r2SCAN+rVV10 predicts that a surface O atom (bonded to H and Si, and to Al of the adsorbate; donating an H bond to O; 0.5 Å below the adsorbate-free surface's top heavy atom) beside the adsorbed product of the step O-H* + AlCl3 → O-AlCl2* + HCl on amorphous SiO2 with 4.1 OH per nm² (coverage 0.69 per nm²) (remark: one small patch, and a learned potential made the glass; the surface is metastable, as it has a lower form; the product may have lower forms) has a bond length d(O-H) of 1.01 angstrom, a bond length d(O-Si) of 1.68 angstrom, a length of the O-Al bond to the adsorbed species of 1.89 angstrom and a H-to-acceptor separation in the H bond donated to oxygen of 1.58 angstrom.
LAK on r2SCAN geometries predicts that an In atom (bonded to 6 O; 3.39 Å from the defect) at interstitial H (charge -1; as a hydroxyl; nearest metals Zn at 2.3 Å, Zn at 2.5 Å, Zn at 2.6 Å, In at 2.7 Å and Ga at 3.3 Å) in amorphous InGaZnO₄ (a-InGaZnO₄) (remark: such values missed their lab check, which had only other elements; a learned potential made the glass; it may ionize in a larger cell; metals trap two of the electrons, and in HSE06 such forms are almost never as stable as charge +1) has a ¹¹⁵In NQCC (C_Q) of -104 MHz.